DFT results

Fe incorporated on the Ni sublattice in NiNbSi (F-43m, #216) (substituted fraction x = 1/8) was studied in r2SCAN (remark: doubtful), where its D(E) averaged from about 0.4 eV below to about 0.4 eV above E_F equals 0.667 states/eV per atom.
the hexagonal close-packed zinc (0001) surface (7.2 Å thick film) was studied in PBE, where its D(E) averaged from about 0.2 eV below to about 0.2 eV above E_F equals 0.222 states/eV per atom.
Within PBE, a neutral N vacancy (next to 1 Ga and 3 In) in AlGa3In4N8 (P-4, #81) (32-site supercell, all Δμ = 0 relative to the elemental phases) is found to have a ΔE_f of 1.60 eV.
A sheet of Fe2PCl (P4mm, #99) (N = 3 layers) was studied in rev-vdW-DF2 (remark: doubtful), where its D(E) averaged from about 0.2 eV below to about 0.2 eV above E_F equals 0.726 states/eV per atom.
Within PBEsol, the (100) surface of ZrWTe8 (P422) (19.4 Å film) is found to have a vacuum work function of 4.86 eV.
the Ni4ReMo (100) surface (C2/m, #12) (3.8 Å thick film) was studied in PBE, where its D(E) averaged from about 0.2 eV below to about 0.2 eV above E_F equals 2.167 states/eV per atom.
Within PBEsol, the Re3N (11-20) surface (P-6m2, #187) (7.0 Å thick film) is found to have an E_surf of 4.09 J/m^2.
Within EAM (force field), the D0c AlPt3 (101) surface (4.5 Å thick film) (remark: doubtful) is found to have an E_surf of 1.86 J/m^2.
BiAsSb6Se12 (Pm, #6) was studied in MACE-MPA-0+D3(BJ) (machine-learned potential), where its formation energy from the elements equals -0.30 eV atom⁻¹.
Cr5W2 (C2/m, #12) was studied in optB88-vdW, where its D(E) averaged from about 0.2 eV below to about 0.2 eV above E_F equals 0.731 states/eV per atom.
Within PBEsol, a (0001) slab of corundum (alumina) (6.6 Å thick film) is found to have a VBM depth below vacuum of 6.90 eV.
the ordered Ge0.5Si0.5O2 (110) surface (C222_1, #20) (10.2 Å thick film) was studied in LDA, where its calculated energy band gap equals 4.09 eV.
Within r2SCAN, Al5Cu2Rh5Nb2 (P4mm, #99) is found to have a calculated energy band gap of 0.00 eV.
ordered PtTe0.5Se1.5 (P2/m, #10) was studied in PBE+D3(BJ), where its mean separation ⟨d⟩ between tellurium and its 3 closest neighbors equals 2.647 angstrom.
Within r2SCAN, a sheet of germanium diselenide (GeSe2) (P-3m1, #164) (N = 2 layers) is found to have a D(E) averaged from about 0.2 eV below to about 0.2 eV above E_F of 0.157 states/eV per atom.
Within PBEsol, a neutral Si vacancy (next to 3 Mo, 1 Nb, 5 Si and 1 W) in NbWMoSi6 (Fmm2) (27-atom cell) is found to have a D(E) averaged from about 0.4 eV below to about 0.4 eV above E_F of 0.383 states/eV per atom.